DFT results

* Cs2RbPuF6 (Fm-3m): r2SCAN+U magnitude of m_s(Pu) with SOC 4.20 μB, total spin magnetization with SOC 4.86 μB per formula unit